Computed values

ScGe (space group Cmcm) by RPBE + Boltzmann transport (remark: the same calculation in r2SCAN missed its lab check) → a-axis phonon-limited resistivity at 373 K 85.0 micro-ohm cm, electrical resistivity due to phonon scattering at 373 K, current along b 45.8 micro-ohm cm, c-axis phonon-limited resistivity at 373 K 15.3 micro-ohm cm, orientationally averaged phonon-limited resistivity at 373 K 30.3 micro-ohm cm
bare Ru(0001), dichlorobis(cyclopentadienyl)hafnium adsorbed on a full inhibitor layer of acetylacetone (enol) (bound by Hacac → C5H7O2* + ½ H2; 2.5 per nm²), 1.57 nm² cell by transition-state theory on r2SCAN+rVV10 (remark: not checked against measurements; with estimated vibrations) → Arrhenius activation energy Ea,des for desorption of the intact molecule, T = 250 °C 0.85 eV, log10 of the frequency factor for molecular desorption in s⁻¹ at 250 °C 17.6, log10[k_des,mol (s⁻¹)] at 150 °C 7.5, log10[k_des,mol (s⁻¹)] at 250 °C 9.5, log10[k_des,mol (s⁻¹)] at 350 °C 10.8
gallium–germanium neutral-atom pair in isolation, lowest electronic state found, relative to the separated-atom limit by scalar-relativistic CCSD(T) (remark: not checked against measurements) → interatomic potential at 2.2 Å -1.946 eV
β-Ga2O3 (C2/m) with Sn on 2.5% of the Ga sites (9.5×10²⁰ cm⁻³), periodic array of neutral dopants, site beside 6 O, at the undoped r2SCAN lattice, no spin-orbit coupling by LAK on r2SCAN geometries (remark: not checked against measurements) → root-mean-square matrix element for electron scattering by dopants, multiplied by the cell volume, at wavevector transfer 0.67 Å⁻¹ and 1.19 eV from the band edge 77 eV Å³
a-HfO2 (6.7 OH/nm²) with 1.7 HF/nm² adsorbed, simulation cell with a 1.20 nm² cross-section parallel to the surface by HSE06//r2SCAN+rVV10 (remark: a rebuilt layer, which a real surface needn't reach; one patch of a glass that a learned potential made) → shift of the vacuum level from the unmodified surface, relative to the potential deep in the slab 0.34 eV
short-circuited Rh(111)/Hf0.5Zr0.5O2(001)/Rh(111) capacitor with a polar Pca2_1 film, film thickness 8 cation planes, chemically ordered alloy, face-centered cubic rhodium strained in-plane to match the film, atomically sharp interfaces, single-domain state, P measured from cubic fluorite by r2SCAN+rVV10 (remark: not checked against measurements) → mean out-of-plane polar cation–anion displacement δz in the bulk crystal 0.29 angstrom
gas-phase reaction ZnH(NEtMe) → ZnH(NHMe) + C2H4 by PBE0-D3(BJ) → transition-state imaginary wavenumber (magnitude) 1048 cm⁻¹, r‡(C···H), breaking 1.702 angstrom, r‡(N···C), breaking 1.551 angstrom, interatomic distance between nitrogen and hydrogen in the transition state, for the bond that forms 1.150 angstrom
single Ga adatom on a free-standing pristine 1H-NbS2 monolayer by rev-vdW-DF2 (remark: the same calculation in r2SCAN+rVV10 missed its lab check) → depth of the deepest binding site below the free-atom energy (positive if bound) 3.43 eV, energy at the top of the pass-through barrier, relative to the atom far from the sheet 0.73 eV, adsorption energy at the most stable site relative to bulk Ga, negative if more stable than the bulk -0.76 eV, transition-state energy of through-layer migration, bulk gallium as reference 3.40 eV
gas-phase dissociation AlMe(OH)2⁺ → AlMe(OH) + OH⁺ by ωB97M-V//ωB97X-D3(BJ) (remark: not checked against measurements) → dissociation energy D_0 8.81 eV
aqueous cleavage of the Si-Cl bond of Si(SiH3)3-Cl (a cluster model of silicon after a halogen's etch) by HO2⁻ (keeping its O-O bond), 3 additional explicit water molecules, 1 M etchant, associative mechanism by B3LYP-D4/C-PCM (remark: this method missed its lab check; rough, as its top isn't a saddle) → Gibbs free energy increase at 25 °C between the two points that define the ωB97M-V barrier 43.9 kJ mol⁻¹
β-Si3N4(0001) with 6.0 NH2 and 6.0 NH per nm², etch step (*N)SiF3 + H2O(g) → *NH + SiF3(OH)(g) (H2O breaking the last Si-N back bond; once the site has reacted with 2 HF; the site also has a dative bond), 1.50 nm² cell by transition-state theory on rev-vdW-DF2//r2SCAN+rVV10 (remark: r2SCAN+rVV10 missed its lab check on barriers; the reference surface relaxed to a lower form) → log10 of the rate per empty site in s⁻¹ for gas-phase reactant at 1 Torr crossing the barrier at 25 °C -8.2, log10 of the rate per empty site in s⁻¹ for gas-phase reactant at 1 Torr crossing the barrier at 250 °C -4.1, log10 of the rate per empty site in s⁻¹ for gas-phase reactant at 1 Torr crossing the barrier at 600 °C -1.8, log10 of the unimolecular rate constant in s⁻¹ at 25 °C, adsorbed state to transition state -5.0, log10 of the unimolecular rate constant in s⁻¹ at 250 °C, adsorbed state to transition state 2.1, log10 of the unimolecular rate constant in s⁻¹ at 600 °C, adsorbed state to transition state 5.9
arsenic–bromine neutral-atom pair in isolation, lowest electronic state found, relative to the separated-atom limit by scalar-relativistic MP2 (remark: not checked against measurements) → interatomic potential at 0.6 Å 1053.4 eV, interatomic potential at 0.7 Å 581.7 eV, interatomic potential at 0.8 Å 338.4 eV, interatomic potential at 0.9 Å 208.7 eV, interatomic potential at 1 Å 134.1 eV, interatomic potential at 1.1 Å 87.82 eV
asymmetric high-angle grain boundary in bcc Mo, Σ33 (-2 -13 5)/(-3 -3 2), 33.6°, with interstitial O impurity, ML-potential energy ranking 57 of 90 (1 = lowest energy), solute loading 0.72 atoms per nm² by r²SCAN → nearest-neighbor O-Mo distance (shortest) 1.97 angstrom, QTAIM (Bader) atomic charge of the O solute -1.25 e, atomic volume of the O solute (Voronoi) 11.1 Å^3
β-ZrF4(100) with one ZrF4 adunit, reaction Zr* + 4 F* + 2 C2H6(g) → ZrF2(C2H5)2(g) + 2 HF(g) at the added Zr atom (originally bonded to 6 F), simulation cell with a 1.54 nm² cross-section parallel to the surface by rev-vdW-DF2//r2SCAN+rVV10 (remark: r2SCAN+rVV10 missed its lab check on which materials etch) → overall energy of reaction per atom etched 6.24 eV
wurtzite AlN co-doped with Zn (6.25% of cation sites) and W (2.08% of cation sites), unstressed, one Al44Zn3WN48 SQS, uniform polarity inversion across the flat-layer hexagonal state by r²SCAN (remark: not checked against measurements) → ferroelectric switching energy barrier 217.2 meV per formula unit, E_reversed − E_initial (dopants fixed in place) -5.7 meV per formula unit, half the switched polarization along c 133.0 μC/cm2
Pca2₁ Hf0.5Zr0.5O2 with 12.5% V on cation sites and 6.25% N on anion sites, unstressed, one Hf14Zr14V4O60N4 special quasi-random structure, single-domain, long axis labelled 1, positive 3 along the polarization relative to the fluorite parent phase by r²SCAN (remark: not checked against measurements; the polar phase is strongly distorted) → clamped-film piezoelectric coefficient d33,f along c -5.85 pm/V
O_i in a-In-Zn-O (In:Zn = 5:1), site that at defect charge 0 hosts a peroxo group, with two O–In bonds of 2.11 and 2.17 Å from one O and two of 2.12 and 2.16 Å from the other by r²SCAN (remark: a learned potential made the glass; not checked against measurements, and a related check on crystals missed; the RPA puts such levels lower in energy; one site in one model; includes a lasting rearrangement of the glass) → (0/2-) transition level below the conduction band 0.38 eV
zinc-blende GaAs (space group F-43m), Er on Ga's site, neutral, 1e20 defects/cm³ by r2SCAN + T-matrix and Boltzmann transport (remark: this method missed its lab check) → average defect scattering rate of 0.5 THz phonons from the force-constant difference alone 0.12 ns⁻¹, average defect scattering rate of 1 THz phonons from the force-constant difference alone 3.1 ns⁻¹, average defect scattering rate of 1.5 THz phonons from the force-constant difference alone 71 ns⁻¹, average defect scattering rate of 2 THz phonons from the force-constant difference alone 110 ns⁻¹, average defect scattering rate of 3 THz phonons from the force-constant difference alone 43 ns⁻¹, average defect scattering rate of 4 THz phonons from the force-constant difference alone 3.7 ns⁻¹
gaseous CrCl, name: chromium monochloride by ωB97X-D3(BJ) → Hirshfeld partial charge on chromium 0.39 e, Hirshfeld partial charge on chlorine -0.39 e, Hirshfeld spin population ρ_spin(Cr) 4.92, Hirshfeld spin population ρ_spin(Cl) 0.08
amorphous In-Ga-Zn-O (In:Ga:Zn = 1:2:1), Ga atom (bonded to 5 O; to 4 O without the defect; 2.95 Å from the defect) at interstitial H (charge -1; as a hydroxyl; nearest metals In at 2.5 Å, In at 2.6 Å, In at 2.6 Å, Ga at 2.9 Å and In at 3.0 Å) by LAK on r2SCAN geometries (remark: such values missed their lab check; a learned potential made the glass; it may ionize in a larger cell; metals trap two of the electrons, and in HSE06 such forms are almost never as stable as charge +1; includes a lasting rearrangement of the glass) → C_Q(⁷¹Ga) 25.0 MHz
3C-silicon carbide (space group F-43m, cubic), Co-on-Si substitution, lowest-energy structure taken separately for each charge by DD-r2SCAN (remark: not checked against measurements) → relaxation volume for q = +1, EF at the VBM -0.6 Å^3, ΔV_rel (q = +1, EF = EC) -0.9 Å^3, formation energy shift per percent of tensile biaxial (001) strain, q = +1, at EF = EV 12 meV/%, strain derivative of the defect formation energy under uniaxial tension along [110], charge state +1, Fermi level at the VBM 7 meV/%
zinc-blende GeSi (space group F-43m, cubic), Mn-on-Si substitution by r2SCAN with HSE06 band edges (remark: this method missed its lab check on levels) → zero-phonon line for hole capture in charge state -1 0.57 eV, lattice relaxation energy for hole capture by the -1 charge state 0.10 eV, mean energy of the phonons coupled to hole capture by a centre of charge -1 31 meV, HR factor S, lower limit (h⁺ capture, charge state -1) 3.2, crossing-point barrier for nonradiative multiphonon hole capture by the center in charge state -1 0.58 eV, spectral width of the emission at room temperature (h⁺ capture, initial q = -1) 0.18 eV
the gas-phase reaction SnMe3(iBu) → SnMe3 + iBu by PBE0-D3(BJ) → initial-state Sn-C bond length for the ligand that is lost 2.162 angstrom, sum of Wiberg-Mayer bond orders to the leaving ligand 0.86, relaxed stretching force constant of the bond being broken 203 N/m, total Bader charge of the departing ligand in the reactant complex -0.38 e, electronic bond dissociation energy without fragment relaxation 316 kJ mol⁻¹
hydroxylated MgO(111) with 13.1 bridging OH groups nm⁻², reaction O-H* + MoO2Cl2 → O-MoO2Cl* + HCl (first ligand exchange), cell cross-section 0.91 nm² parallel to the surface by r2SCAN+rVV10 → d_Mo-O (new bond, final state) 1.79 angstrom